{"formula": "trigonal In2GaAs2Sb(11-20) surface", "sg": "P3m1, No. 156", "case": "4.3 Å thick film", "xc": "DFT (PBE)", "electron affinity (EA) [eV]": 3.68}
{"formula": "trigonal KNaTeO3", "sg": "P3, No. 143", "xc": "MACE-MPA-0 (machine-learned potential)", "atomic volume [A^3/atom]": 18.4}
{"formula": "WMoS2Te2", "sg": "P-6m2", "case": "neutral W vacancy, under -1.6% of biaxial strain in the (0001) plane (on the ordered crystal's own axes), 24-atom cell, from the pure elements", "xc": "r2SCAN+rVV10", "formation energy [eV]": 2.22}
{"formula": "As2S3", "case": "neutral S vacancy (site 2 of 2) in a sheet, periodic cell with 30 atoms", "xc": "revPBE+D3(BJ)", "calculated width of the largest electronic gap close to E_F [eV]": 1.958, "calculated energy of the lowest unoccupied state relative to the highest occupied state [eV]": 1.958}
{"formula": "tetragonal LiCuO(1 1 0) surface", "sg": "I4/mmm, No. 139", "case": "18.1 Å thick film", "xc": "PET-OMAD-S (machine-learned potential)", "surface formation energy [J/m²]": 0.42}
{"formula": "MgPb3I8", "sg": "P2/m", "xc": "PBE+D3(BJ)", "hole conductivity effective mass (directional harmonic mean) [mₑ]": 1.015}
{"formula": "orthorhombic Al2InGaN2As2", "sg": "Cmm2, No. 35", "xc": "DFT (PBE)", "calculated band-gap energy [eV]": 0.00}
{"formula": "tetragonal GaSb(1 0 0) surface", "sg": "I-4m2, No. 119", "case": "16.6 Å thick film", "xc": "RPBE+D3", "work function [eV]": 4.02, "lab value": "GaSb (F-43m): work function = 4 eV (single crystal, (100) face, p-type)"}